Computed values

* 4H-SiC in P63mc, B on Si's site next to interstitial O, 4H polytype, charge 0, spin 1/2, on the hexagonal site of Si, about C1 symmetry, nucleus: C with 4 Si at 1.87 to 1.89 Å, 2.83 Å from the atom with the most spin, mean of 2 alike: r2SCAN on HSE06 geometries (remark: in a test radical the isotropic part was over 25% off the all-electron value) isotropic ¹³C hyperfine coupling a 28.6 MHz, axial ¹³C hyperfine coupling b (A∥ = a + 2b) 4.75 MHz